formula; space group; functional; remark; energy of mixing from V3Si and Ta3Si in the Pm-3n structure [meV/atom]
Ta₃V₃Si₂; R32, No. 155; WC; doubtful: it includes the strain energy of another functional's geometry; 32.11
Ta₅VSi₂; P-4m2, No. 115; PET-OMat-S (machine-learned potential); doubtful: the cell and its end members may not have kept one structure; 30.03